| Formula | Space group | Case | Method | Result |
|---|---|---|---|---|
| Ta2ReS5Se | Cm | neutral S interstitial, 36-atom cell | HSE06+D3(BJ) | DOS near EF (about ±0.4 eV) 0.227 states/eV per atom |
| Pd3Ag2Al | C2/m, #12 | neutral vacancy on the Ag sublattice (V_Ag) (site 2 of 3), 36-atom cell | HSE06 | DOS near EF (about ±0.4 eV) 0.211 states/eV per atom |
| Hf4SnSe9Te | Cm, #8 | - | rVV10 | DOS near EF (about ±0.4 eV) 0.197 states/eV per atom |
| MnFe2Ge3 | Cmmm, #65 | - | r2SCAN | DOS near EF (about ±0.4 eV) 0.527 states/eV per atom; spin polarization P close to the Fermi level 13.71 %; maximum local spin moment 2.751 μB |
| LuPd2Si | Pnma, #62 | Sb-on-Si substitution (Sb_Si), 1 in 8 | PBEsol | DOS near EF (about ±0.4 eV) 0.390 states/eV per atom |
| AlB2-type MgB2 | P6/mmm | Bi substituting for Mg, 4.17% Bi | r2SCAN | DOS near EF (about ±0.4 eV) 0.212 states/eV per atom |
| HfZrTaTe6 | Cm, #8 | - | r2SCAN+D3(BJ) | DOS near EF (about ±0.4 eV) 0.431 states/eV per atom; mixing energy relative to Hf2TaTe6 and Zr2TaTe6 in the C2/m structure -0.389 meV atom⁻¹ |
| MgLa2Ni4Ge3 | P-4m2, #115 | neutral vacancy on the Ge sublattice (V_Ge) (4-fold site), 30-atom cell | HISS | DOS near EF (about ±0.4 eV) 0.502 states/eV per atom |